Computed values

Formula; Space group; Functional; N(E) within ~0.2 eV of E_F [states/eV per atom]
CaTiPt2Sn; I-4m2; PBEsol; 0.747